According to r2SCAN, monoclinic K$_{3}$RbAg$_{2}$Bi$_{2}$ (Pm) has a CBM effective mass of 0.20 m_0.

According to optB88-vdW, rhombohedral Ba$_{2}$CuAl$_{2}$ (R$\bar{3}$m) has a density of states N(E) averaged over approximately E$_{F}$ ± 0.2 eV of 0.829 states/eV per atom.

According to r2SCAN, orthorhombic CdZn$_{3}$S$_{4}$ (Amm2) ((001) in-plane biaxial strain of +1.6%, no out-of-plane cell relaxation) has an average nearest-neighbor distance ⟨d$_{NN}$⟩ of 2.383 Å, a shortest Cd–neighbor distance in the first coordination shell of 2.508 Å and a first-shell Cd bond distance (max.) of 2.522 Å.

At the MACE-MPA-0 (machine-learned potential) level, CaMg2Pd3 (P4/mmm) shows a lowest zone-center optical phonon frequency (negative if imaginary) of 70.60 cm-1.

At the PET-OMAD-S (machine-learned potential) level, trigonal Ti$_{3}$VC$_{2}$Sb$_{2}$ (P3m1) (remark: without LO-TO splitting) shows an ω$_{max}$(Γ) of 606 cm-1.

According to HSE06, tetragonal MgCdZn$_{2}$Te$_{4}$ (P$\bar{4}$2m) has a calculated E$_{g}$ of 2.2 eV.

At the PET-OMat-S (machine-learned potential) level, Ti2Ge5C7 (R3m) (+2.4% biaxial strain in the (0001) plane, other dimensions held) shows an elastic strain energy of 17.45 meV atom⁻¹ and a mean biaxial stress (tension positive) of 8.657 GPa.

According to PBEsol, Ti2IrSi3 (P4/mmm) has a ΔH$_{f}$ of -0.6 eV/atom.

According to PBEsol, monoclinic TiMo$_{2}$CN$_{2}$ (Cm) has a ΔH$_{f}$ of -0.9 eV/atom.

At the PBEsol level, orthorhombic Ga$_{2}$AsSb (Pmm2) (remark: without LO-TO splitting) shows an ω$_{max}$(Γ) of 254 cm-1.

At the HSE06+BSE level, rhombohedral BiGaF$_{6}$ (R$\bar{3}$) shows an E$_{B}$ of the lowest-lying direct exciton of 1.280 eV, a first bright exciton energy E$_{X}$ of 5.309 eV and a real part of the complex refractive index at 589 nm with excitonic effects of 1.704.

At the HSE06 level, tetragonal BaRh$_{2}$GeAs (I4mm) ((001) in-plane biaxial strain of +3%, no out-of-plane cell relaxation) (remark: without LO-TO splitting) shows an ω$_{max}$(Γ) of 239 cm-1.

According to PET-MAD-S 1.6 (machine-learned potential), Rh3Pt (I4/mmm) has a mean atomic volume of 14 Å³/atom.

At the r2SCAN level, Hf4RhPd (P4/mmm) shows a calculated density of 13.49 g/cm³, an average nearest-neighbor distance ⟨d$_{NN}$⟩ of 2.851 Å, a length of lattice vector a of 3.250 Å, a length of lattice vector c of 10.76 Å and an average of the 12 shortest interatomic distances from the Pd site of 2.999 Å.

At the PBEsol+SOC level, VPd2Ni (P4/mmm) (on the lattice of VPd2Au) shows a density of states N(E) averaged over approximately E$_{F}$ ± 0.2 eV of 1.653 states/eV per atom and a highest spin magnetic moment among all atomic sites of 0.006 Bohr magnetons.

At the r2SCAN level, rhombohedral CdHgZn$_{3}$Te$_{5}$ (R3m) shows a ΔH$_{f}$ of -0.5 eV/atom.

According to LDA (VWN), Na2YScS4 (P-3m1) has a calculated E$_{g}$ of 1.7 eV.

According to PBEsol, monoclinic Pd$_{5}$Pb (C2/m) has a bulk modulus B of 175 GPa.

At the r2SCAN level, trigonal Sr$_{2}$Ni$_{3}$ (P$\bar{3}$m1) shows a lowest zone-center optical phonon frequency (negative if imaginary) of 47.83 cm-1.

At the LDA level, rhombohedral KRhS$_{2}$ (R$\bar{3}$m) shows a mean atomic volume of 23 Å³/atom.

According to r2SCAN, tetragonal W$_{2}$Co$_{6}$Al$_{3}$Cu (I4mm) has a calculated E$_{g}$ of 0.0 eV.

At the PET-OMat-S (machine-learned potential) level, trigonal InMnGaF$_{6}$ (P312) shows a bulk modulus B of 33 GPa.

At the r2SCANh level, monoclinic AgAuS (P2$_{1}$/m) ((100)-plane biaxial strain: -2%) shows a calculated lowest direct band-gap energy E$_{dir}$ of 0.969 eV.

According to rVV10+SOC, trigonal Zr$_{3}$S$_{2}$Se$_{4}$ (P$\bar{3}$m1) ((0001) in-plane biaxial strain of +2%, no out-of-plane cell relaxation) has an elastic strain energy of 8.432 meV atom⁻¹ and a mean biaxial stress (tension positive) of 2.581 GPa.